DFT results

Na$_{2}$VF$_{6}$ [P$\bar{3}$1m]; DFT (PBE); calculated electronic band gap 0.00 eV
ordered Ge$_{0.75}$Si$_{0.25}$ [P3m1]; DFT (PBEsol); lowest ω$_{opt}$(Γ) (< 0 if imaginary) 42.10 cm-1
CdNi$_{2}$O$_{4}$ [Fd$\bar{3}$m], +0.75% equibiaxial strain in (110); SevenNet-0 (machine-learned potential); average volume per atom 11.6 Å³ per atom
ordered MoS$_{1.25}$Se$_{0.75}$ [Cm], -1.2% equibiaxial strain in (100); HSE06@PBE; calculated electronic band gap 1.19 eV
Ge$_{2}$InGaTe$_{5}$ [P3m1], biaxially strained by +2.25% in the (0001) plane, cell otherwise fixed; rev-vdW-DF2 (remark: doubtful); N(E) within ~0.2 eV of E$_{F}$ 0.322 states/eV per atom
MgCo$_{3}$O$_{4}$ [Pmm2], under an applied pressure of 10 GPa; r2SCAN+rVV10; total magnetic moment per atom 1.12 μ_B/atom
Ru8N5 [P4/mmm]; DFT (PBE); N(E) within ~0.4 eV of E$_{F}$ 1.167 states/eV per atom
CrNBr [Cmmm], under an applied pressure of 6 GPa; DFT (PBE); length of lattice vector a 6.235 Å; unit-cell parameter b 9.112 Å; cell parameter along the c axis 3.045 Å; crystal density 5.603 g/cm³; nearest-neighbor distance averaged over all atoms 2.084 Å; mean first-shell distance at the Cr site 1.936 Å
AgMo$_{3}$ [P4/mmm]; EAM (force field) (remark: doubtful: it relaxed to a cell whose proportions differ from the given one's by over 8%; without LO-TO splitting); maximum zone-center phonon frequency (no LO-TO splitting) 213 cm-1
ScAuGa [P63mc]; LAK (remark: doubtful: it includes the strain energy of another functional's geometry); formation energy per atom -0.71 eV atom⁻¹
LiBiO2 [P4mm]; HSE06 hybrid DFT; calculated electronic band gap 2.21 eV
beta-Ge$_{3}$N$_{4}$; DFT (PBEsol); electron band mass 0.24 m_e